Calculated properties

Compound  Symmetry  Case  Theory  Strain normal to the (0001) plane [%]
CdPb4STe4  R-3m  -0.8% isotropic strain within the (0001) plane  hybrid DFT (HSE06)  0.827